Calculated properties

When tetragonal HfZrCo2Ni2In2 (P-4m2, #115) is calculated with SevenNet-l3i5 (machine-learned potential), the enthalpy of mixing ΔH_mix from the F-43m end members HfCoNiIn and ZrCoNiIn is -0.688 meV atom⁻¹.